DFT results

## InPd3Mg4 (#123), +2.4% uniaxial strain along [001]
r2SCAN results
a: 4.434 Å
cell parameter along the c axis: 6.962 Å
ρ_calc: 6.446 g/cm³
mean nearest-neighbour (NN) spacing: 2.774 Å
d_min(Mg–first shell): 2.726 Å
first-shell Mg bond distance (max.): 3.173 Å